compound & case & functional & remark & E_seg^FS (solute on the Ru fracture surface vs. substitutional in bulk Cu, negative if bound) [eV] \\
\hline
Ru at the coincidence interface of Cu(111) with Ru(0001) & solute coverage 1 atom per 0.72 nm², 13:12 coincidence cell, 16.1° rotation, Ru strained -2.7% and -2.7% & r2SCAN & not checked against measurements; an idealized interface, with no sites tried inside the Ru; the conductor would break within itself first & 0.55 \\